Computed values

r2SCAN predicts that ZrTaN [P4/nmm] (along: 0 0 1) has an ideal tensile strength (ITS) of 25.5 GPa and an elongation at peak tensile stress of 13 %.

r2SCAN+rVV10 gives MgRhIn4 [I4/mcm] (along: 0 0 1) an ideal tensile strength (ITS) of 5.4 GPa and an elongation at peak tensile stress of 24 %.

r2SCAN gives barium praseodymium nickel oxide (BaPr₂NiO₅) [#71] (along: 1 0 0) an ideal tensile strength (ITS) of 20.6 GPa and an elongation at peak tensile stress of 20 %.